Simulation summary

gaseous ZnMe(GeH3) (name: (germyl)(methyl)zinc) was studied in ωB97M-V//ωB97X-D3(BJ), where its Ge 4p character of the vertically ionized orbital equals 42 %, its C 2p character of the vertically ionized orbital equals 36 %, its H 1s character of the vertically ionized orbital equals 7 %, its Ge 4s character of the vertically ionized orbital equals 4 %, its share of the vertical-ionization hole orbital not accounted for by the isolated atoms' occupied shells equals 8 % and its root-mean-square (RMS) radius of the orbital from which the electron is removed in vertical ionization equals 2.2 Å.
the gas-phase dissociation SH(NEt2) → SH + NEt2 was studied in ωB97M-V//ωB97X-D3(BJ) (remark: not checked against measurements), where its bond dissociation energy (BDE) at 0 K equals 2.51 eV.
Within RPBE//rev-vdW-DF2, loss of the cyclic C(CHCH3)CHCHCHCHCH ligand from adsorbed Ru(cyclo-C(CHCH3)CHCHCHCHCH) to the Ru(10-11) surface, leaving Ru* (remark: close to its periodic image, so may depend on the cell's size) is found to have a reaction barrier measured from the adsorbed reactant of 1.24 eV.
Within r2SCAN meta-GGA, an In atom (neighbours O at 2.11, 2.16, 2.19, 2.19, 2.20 and 2.27 Å; nearest metal Ga at 3.12 Å; 2.08 Å from the defect) at an O vacancy (charge +2; the missing O was bonded to 2 In and 2 Ga; nearest metals In at 2.1 Å, Ga at 2.4 Å, Ga at 2.5 Å, In at 2.5 Å and Ga at 3.6 Å) in amorphous In-Ga mixed oxide with a molar In-to-Ga ratio of 1:2 (remark: such values missed their lab check, which had only other elements; a learned potential made the glass) is found to have a C_Q (e²qQ/h) of ¹¹⁵In of 127 MHz and an EFG asymmetry parameter η of 0.85.
interstitial H at the coincidence interface of RuAl(110) with Si-terminated 3C-SiC(111) (one solute atom per 1.64 nm², matched at 13:20 surface cells, rotated by 16.1°, SiC strained by 0.8% and -1.3%) was studied in RPBE (remark: the same calculation in r2SCAN missed its lab check; an idealized interface, with no sites tried inside the SiC), where its Rice-Wang strengthening energy per solute atom (positive = strengthening, negative = embrittling), solute remaining on the RuAl surface equals -0.37 eV.
Within LDA on r2SCAN+rVV10 geometries, a shorted FeCAP made of (001)-oriented Pca21 Hf0.5Zr0.5O2 and (111)-oriented, zirconium-terminated ZrN electrodes (cation-ordered monodomain film of 8 cation layers, rocksalt ZrN electrodes strained to the film lattice, sharp interfaces, P relative to cubic fluorite) (remark: the same calculation in r2SCAN+rVV10 missed its lab check; the electrode is strained by up to 6.7%; a band edge is near the Fermi level in r2SCAN+rVV10, so carriers may spill into the film; includes any change in the interface's bonding) is found to have a change in electron Schottky barrier height on polarization reversal (P away from minus toward the electrode) of 0.50 eV.
polar orthorhombic (Pca21) Hf0.5Zr0.5O2 with Pb on 6.25% of the cation sites and compensating vacancies on 3.12% of the O sites (stress-free, one quasi-random Hf15Zr15Pb2O62 cell) was studied in r2SCAN+rVV10 (remark: not checked against measurements), where its calculated E_gap (counting any defect levels) equals 3.3 eV.
Within r2SCAN meta-GGA, the (21-33) twin-matrix interface in HCP hafnium is found to have a minimum Hf–Hf separation of 2.91 Å.
Within rev-vdW-DF2, Pt(111) with B at the transition state for inward diffusion (2.1 B/nm², most stable subsurface site at depth ≤ 2.15 Å ↔ most stable site at depth 2.15–4.3 Å) is found to have a maximum displacement of the host atoms of 0.32 Å and a host deformation energy of 1.31 eV.
Within r2SCAN+rVV10, orthorhombic Pca2₁ Hf0.5Zr0.5O2 ((011) film, εxx = εyy = +1%, single SQS cell (Hf16Zr16O64)) is found to have a CN_eff(Hf) of 6.7, an average first-shell bond length of Hf of 2.139 Å, a CN_eff(Zr) of 6.7, an average first-shell bond length of Zr of 2.151 Å, a CN_eff(O) of 3.4 and an average first-shell bond length of O of 2.144 Å.
The reaction Si-C + H2 → Si-H + H-C of one molecule with one Si-C bond in a-SiC:H with 42 at.% H (modeled as Si40C44H60) (at one 1.89 Å bond picked as typical, with the attacked Si bonded to 4 C, and the leaving C to 2 H and 2 Si at angles of 105°, 107° and 115° to the bond, at the transition state) was studied in r2SCAN+rVV10 (remark: the glass is a bond-switching model; the highest of 2 saddles), where its imaginary vibrational frequency with the remaining glass atoms frozen equals 1202 cm⁻¹, its interatomic distance from the attacked Si center to the leaving-group C equals 2.12 Å, its d(Si–H) between the attacked atom and the attacking atom from the molecule equals 2.50 Å, its distance of the transferred hydrogen from the incoming molecule's attacking hydrogen equals 1.30 Å and its d(C_leaving–H_transferred) equals 1.29 Å.
Within PBEsol on rescaled r2SCAN geometries, an excess oxygen atom in a-Ru70Ta30 (in one cell, at the highest saddle of the easiest endless path, with nearby atoms Ta 1.96, Ta 1.97, Ru 2.12 Å away, without zero-point energy) (remark: not checked against measurements; for H in metallic glasses such barriers are mostly above the measured ones; a learned potential made the glass) is found to have a per-atom activation energy of the permeation coefficient with spin-triplet O2 gas as the reference of -0.75 eV and an activation energy for diffusion of 1.65 eV.